Simulation summary

formula  symmetry  case  theory  calculated band gap Eg [eV]
Sr4Au3Sb  I4/mmm  +2% biaxial strain in the (001) plane, other dimensions held  HSE12s+SOC  0.00